First-principles data

1. solid In2(C7H16NO)2(tBu)4 (C7H16NO has SMILES CC(C)(C)NCCC[O-]), hypothetical C2/c molecular crystal with the packing of its Ga counterpart, primitive cell with Z = 4, disorder represented by an ordered model: rev-vdW-DF2 average In-O bond distance 2.193 Å, average In-C bond distance 2.223 Å, closest intermolecular H···H contact 2.22 Å, shortest intermolecular carbon–hydrogen contact distance 2.82 Å, closest intermolecular C···C contact 3.62 Å